L12 Ni3Ge, gold incorporated on the nickel sublattice (Au_Ni), 8.33% Au-doped
functional: DFT (LDA)
density of states within about 0.4 eV of the Fermi level: 0.532 states/eV per atom

Br6 Ca1 Pb2, sulfur incorporated on the bromine sublattice (S_Br) (next to 3 Pb) in a sheet, 1 out of 18
functional: HISS
electron affinity: 6.2 eV

Co2 La1 Zn5 (space group Immm, orthorhombic), (010) facet, film thickness 10.8 Å
functional: DFT (r2SCAN)
mean distance to the nearest neighbour: 2.461 Å
distance between the film's outermost nuclei: 9.640 Å
shortest distance between two atoms: 2.347 Å

Ge2 Nb2 Ti1 (space group P4/mbm, tetragonal), (100) facet, film thickness 13.5 Å
functional: PET-MAD-S 1.6 (machine-learned potential)
surface energy: 2.4 J/m2

half-Heusler ScNiSb
functional: DFT (r2SCAN)
volume: 19 Å³/atom

L12 AuCu3, nickel incorporated on the gold sublattice (Ni_Au), 1 out of 8
functional: hybrid DFT (HSE06)
density of states within about 0.4 eV of the Fermi level: 0.217 states/eV per atom

C5 Hf2 Mo1 Ti2 (space group R-3m, rhombohedral), neutral boron interstitial (B_i), 40-atom supercell
functional: DFT (r2SCAN)
largest shift of a host atom: 0.206 Å

YMn2B2 (space group I4/mmm), (100) surface, 3.4 Å film
functional: DFT-PBEsol
surface energy: 2.6 J/m2

Ba1 O3 Sn2 (space group Imma, orthorhombic), (001) facet, film thickness 10.3 Å
functional: DFT-PBEsol
surface energy: 0.3 J/m2

Al4 Ir3 (space group C2/m, monoclinic)
functional: DFT-PBEsol
density of states within about 0.4 eV of the Fermi level: 0.388 states/eV per atom

Nb2 Ru3 Ti1 (space group P-3m1, trigonal), (10-10) facet, film thickness 15.2 Å
functional: HISS
calculated band gap: 0.0 eV

Cs3 H5 Pt1 (space group P4/mbm, tetragonal), rubidium incorporated on the cesium sublattice (Rb_Cs) (14-fold site), 1 out of 12
functional: DD-r²SCANH
calculated widest gap near the Fermi level: 4.226 eV
calculated gap between filled and empty levels: 4.226 eV

Ag1 Cu3 (space group P4/nmm, tetragonal)
functional: DFT-PBEsol
lowest optical phonon at the zone centre (negative if imaginary): 65.61 cm⁻¹

Al1 Hf4 P1 (space group I422, tetragonal), niobium incorporated on the hafnium sublattice (Nb_Hf), 1 out of 16
functional: DFT (LDA)
density of states within about 0.4 eV of the Fermi level: 0.498 states/eV per atom

Mo2 Nb1 V1 (space group Fm-3m, cubic), (110) facet, film thickness 6.6 Å
functional: DFT-PBEsol
calculated band gap: 0.0 eV

N8 Nb5 Ta3 (space group P-6m2, hexagonal), carbon incorporated on the nitrogen sublattice (C_N) (site 1 of 4), 12.5% C-doped
functional: DFT (r2SCAN)
density of states within about 0.4 eV of the Fermi level: 0.220 states/eV per atom

La1 Na1 Se2 (space group R-3m, rhombohedral), (11-20) facet, film thickness 13.0 Å
functional: hybrid DFT (HSE06)
calculated band gap: 2.7 eV

Zr2Ti3Ge4 (space group P21/c), (010) surface, 13.8 Å film
functional: DFT (r2SCAN)
mean distance to the nearest neighbour: 2.606 Å
distance between the film's outermost nuclei: 12.55 Å
shortest distance between two atoms: 2.529 Å

Ru5Ni3Ir3Co (space group Imm2)
functional: DFT (r2SCAN)
density of states within about 0.4 eV of the Fermi level: 1.114 states/eV per atom
spin polarisation near the Fermi level: -7.60 %
largest spin moment on one atom: 1.970 μB
energy of mixing from Ru5Ir6Co and Ru5Ni6Co in the Immm structure: -1.321 meV/atom

PtPd5 (space group P-6m2), (11-20) surface, 4.1 Å film
functional: DFT (r2SCAN)
surface energy: 1.8 J/m2

MgSnP2O8 (space group C2/m)
functional: DFT-PBEsol
calculated band gap: 2.9 eV

Cu2STe (space group I-42d), (110) surface, 3.9 Å film
functional: DFT (r2SCAN)
work function: 5.6 eV

strontium carbonate (space group P21/m, monoclinic)
functional: TPSS
remark: doubtful
mean electron effective mass: 1.22 m_e

F2 Ni1 S5 Se1 (space group P1, triclinic)
functional: r²SCAN+rVV10
remark: doubtful: it includes the strain energy of another functional's geometry
formation energy: -0.6 eV/atom

rhodium dioxide (space group Pa-3, cubic)
functional: DFT-PBEsol
density of states within about 0.4 eV of the Fermi level: 0.641 states/eV per atom

Pb4 S1 Se3 (space group P-1, triclinic), tellurium incorporated on the sulfur sublattice (Te_S), 1 out of 4
functional: optB86b-vdW
calculated widest gap near the Fermi level: 0.387 eV
calculated gap between filled and empty levels: 0.387 eV

Al3 N7 Sc4 (space group Cm, monoclinic), neutral nitrogen vacancy (V_N) (site 5 of 7), 42-atom supercell
functional: optB88-vdW
calculated gap between filled and empty levels: 0.000 eV

B4 Ga1 P5 (space group R3m, rhombohedral), neutral boron vacancy (V_B) (site 3 of 4), 40-atom supercell
functional: GFN1-xTB (tight binding)
density of states within about 0.4 eV of the Fermi level: 0.121 states/eV per atom

Ga2 In2 S3 Se3 (space group C2, monoclinic), (100) facet, film thickness 14.3 Å
functional: DFT-PBEsol
electron affinity: 5.4 eV

Cu2 Ga2 Sc1 Y1 (space group P-3m1, trigonal)
functional: HISS
density of states within about 0.4 eV of the Fermi level: 0.331 states/eV per atom

Ni1 Ta3 (space group Pm-3n, cubic), cobalt incorporated on the nickel sublattice (Co_Ni), 1 out of 8
functional: DFT (r2SCAN)
substitution energy: 0.1 eV

La1 Pt3 Rh2 (space group Cmmm, orthorhombic)
functional: SevenNet-0 (machine-learned potential)
volume: 19 Å³/atom